DFT results

When TeSe2O6 (space group P21/c) is calculated with r²SCAN, the formation energy is -0.76 eV/atom. We ran r²SCAN on BaCeO3 (space group Imma, #74) and found that its formation energy is -3.43 eV/atom. Measurements on BaCeO3 (perovskite, Pnma) find a formation enthalpy of -1688.6 kJ/mol, or -3.5002 eV/atom (powder, 298 K, solution calorimetry). We ran r²SCAN+U on Ba4MnSb3O12 (space group Im-3m, #229) and found that its formation energy is -2.42 eV/atom. We ran r²SCAN on Be2SeS (space group P-4m2, #115) and found that its formation energy is -1.06 eV/atom. When VCl3 (space group P-1) is calculated with r²SCAN+U+rVV10, the formation energy is -1.50 eV/atom. In experiments on VCl3 (R-3), the formation enthalpy is -137 kcal/mol (298 K). When PrRu2P2 (space group I4/mmm, #139) is calculated with r²SCAN, the formation energy is -1.11 eV/atom. We ran r²SCAN on BaCa(O2)2 (space group P-1, #2) and found that its formation energy is -2.05 eV/atom. When InTe2O5F (space group C2221) is calculated with r²SCAN, the formation energy is -1.50 eV/atom. When Mn2SnO4 (space group Imma, #74) is calculated with r²SCAN+U, the formation energy is -1.99 eV/atom. We ran r²SCAN on Nb5Te4 (space group I4/m, #87) and found that its formation energy is -0.44 eV/atom. When Mo3Te4Se2 (space group P-6m2, #187) is calculated with r²SCAN+rVV10, the formation energy is -0.42 eV/atom. We ran r²SCAN+rVV10 on AgAlP2Se6 (space group C2, #5) and found that its formation energy is -0.38 eV/atom.